CHGNet 0.3.0 (machine-learned potential) predicts that GaAl4P3As2 [Imm2] (+3% biaxial strain in the (001) plane, other dimensions held) has a strain energy of 15.19 meV/atom and a mean biaxial stress (tension positive) of 3.549 GPa.
DFT (r2SCAN) predicts that ordered Si$_{2.5}$Ge$_{0.5}$N$_{4}$ [#6] ((001)-plane biaxial strain: +3%, cell clamped out of plane) (remark: doubtful) has a strain energy of 32.28 meV/atom.
MEAM (force field) predicts that Mn$_{3}$Co$_{2}$Ni$_{7}$ [#10] (biaxial ε$_{∥}$ = -0.8%, (001) plane) has a strain energy of 1.365 meV/atom and a mean biaxial stress (tension positive) of -2.447 GPa.
GFN1-xTB (tight binding) gives a sheet of WMoS4 (+2% biaxial strain in its plane) a strain energy of 8.976 meV/atom and an average in-plane stress σ$_{2D}$ (+ tensile, − compressive) of 2.279 N/m.